Computed values

A surface Cu atom (bonded to 9 Cu, and to N of the adsorbate; 0.2 Å above the adsorbate-free surface's top heavy atom; one of 2 alike) beside the adsorbed product of the step aniline → NHPh* + H* (aniline dissociates at a bond to H) on adsorbate-free Cu (111) facet (coverage 1.14 per nm²) was studied in r2SCAN+rVV10 (remark: the product may have lower forms), where its min. Cu-Cu bond distance equals 2.50 angstrom, its maximum Cu–Cu bond length equals 2.64 angstrom and its r(Cu_surf–N_ads) equals 2.00 angstrom.